Calculated properties

Compound  Case  Method  Remark  Result
gaseous HfF4  name: hafnium tetrafluoride  binary-encounter-Bethe (BEB) theory on G0W0 levels//ωB97X-D3(BJ)  not checked against measurements  total electron-impact ionization cross section at the peak 8.18 Å²; electron energy at the ionization cross section maximum 116 eV
gaseous GaH3(PH3)  name: trihydrido(phosphine)gallium  binary-encounter-Bethe (BEB) theory on Hartree-Fock orbitals with an ωB97M-V threshold  this method missed its lab check  total electron-impact ionization cross section at the peak 9.11 Å²
gaseous Si(allyl)F3  name: (allyl)trifluorosilane  binary-encounter-Bethe (BEB) theory on G0W0 levels//ωB97X-D3(BJ)  this method missed its lab check  total electron-impact ionization cross section at the peak 12.9 Å²
gaseous Ni(OH)(dmamp)  name: (1-dimethylamino-2-methyl-2-propoxo)(hydroxo)nickel  binary-encounter-Bethe (BEB) theory on G0W0 levels//ωB97X-D3(BJ)  not checked against measurements  total electron-impact ionization cross section at the peak 26.2 Å²; electron energy at the ionization cross section maximum 86 eV